Formula  Symmetry  System  Functional  E_vac − E_F [eV]
Hf2TaGe2  P4/mbm  (221) surface  r²SCAN  4.06